First-principles data

With PBE, we obtain for RuCoNi (space group I4mm) (on the lattice of FeCoNi) a net magnetic moment of 0.5 μB per atom.
Calculations on NbNi₉Ga₂ intermetallic (space group P4/mmm, #123) (+1% (001) biaxial strain) with PET-OMat-S (machine-learned potential) yield a volume of 12 Å³ per atom.
Calculations on Ba₂ZrTiO₆ (barium zirconium titanium oxide) (space group P4/mmm, #123) with PET-OMAD-S (machine-learned potential) yield a volume of 14 Å³ per atom.
Calculations on HfZr2Se6 (space group C2/m) with SevenNet-l3i5+D3(BJ) (machine-learned potential) yield a bulk modulus of 38 GPa.
Calculations on MoFeCuZn intermetallic (space group P4mm, #99) with PBE yield a net magnetic moment of 0.6 μB per atom.
Calculations on Sc₃In₂N₅ (scandium indium nitride) (space group I4/mmm, #139) (under uniaxial strain of +1.5% in the [001] direction) with SevenNet-0 (machine-learned potential) yield an energy relative to the unstrained cell of 1.959 meV/atom and a uniaxial stress, positive in tension of 3.402 GPa.
With MS2, we obtain for a sheet of PbBr₂ (lead bromide) (+2.4% in-plane biaxial strain) a calculated smallest direct gap of 3.441 eV.
With PBEsol, we obtain for GaAlO₃ (gallium aluminum oxide) (space group R3m, #160) (-2% (0001) biaxial strain) a strain normal to the (0001) plane of 1.169 %.
With PET-OMat-S (machine-learned potential), we obtain for InGaAl₂P₄ (indium gallium aluminum phosphide) (space group P3m1, #156) (+3% (0001) biaxial strain) a lowest optical phonon at the zone centre (negative if imaginary) of 56.72 cm⁻¹.
Calculations on TlGaSeTe (space group P3m1) with PBE0 yield a calculated band gap of 0.4 eV.
With CHGNet 0.3.0 (machine-learned potential), we obtain for Hf₃N₂ (hafnium nitride) (space group R3m, #160) (-1.6% (10-10) biaxial strain) a volume of 14 Å³ per atom.
Calculations on Sn3MoSe4Te4 (space group P3m1) with LDA yield a density of states within about 0.4 eV of the Fermi level of 0.516 states/eV per atom.
Calculations on Al₂InGaSe₆ (aluminum indium gallium selenide) (space group R3, #146) (pressure: 6 GPa) with PBEsol yield a lattice constant a of 6.408 Å, a lattice constant c of 17.16 Å, a density of 5.817 g/cm³, a mean distance to the nearest neighbour of 2.484 Å and a mean distance from the Se site to its 4 nearest neighbours of 2.560 Å.
With PBEsol, we obtain for IrCu3 (space group Cmmm) a density of 12.73 g/cm³, a mean distance to the nearest neighbour of 2.475 Å, a lattice constant a of 2.662 Å, a lattice constant b of 4.393 Å, a lattice constant c of 8.541 Å and a mean distance from the Ir site to its 14 nearest neighbours of 2.746 Å.
Calculations on K₂Na₃F₅ (potassium sodium fluoride) (space group I4/mmm, #139) with r2SCAN yield a static dielectric constant of 11.
Calculations on VSi₄C₅ (space group P3m1, #156) with PBE yield a density of states within about 0.2 eV of the Fermi level of 0.188 states/eV per atom, a spin polarisation near the Fermi level of 5.91 % and a largest spin moment on one atom of 0.709 μB.